When ordered LaAl0.5Ga0.5O3 [No. 148] is calculated with DFT-PBEsol, the electron band mass is 1.76 m0. We ran DFT-PBEsol on Ge4STeSe2 [Pm] and found that its electron band mass is 0.23 m0. We ran mBJ on Al6PSb2As3 [No. 6] (remark: doubtful) and found that its electron band mass is 0.26 m0. When ordered LuSi2Ta0.5Nb0.5O8 [No. 115] is calculated with DFT-PBE, the electron band mass is 1.95 m0. We ran DFT-r2SCAN on SnZrO4 [No. 51] and found that its electron band mass is 0.87 m0. When SnPbCl4 [No. 31] is calculated with DFT-PBE, the electron band mass is 0.85 m0. We ran DFT-PBEsol on Sc2Si3N4O3 [No. 113] and found that its electron band mass is 1.02 m0. When ordered Sn0.5Si0.25Ge0.25O2 [No. 71] is calculated with DFT-PBE, the electron band mass is 0.25 m0.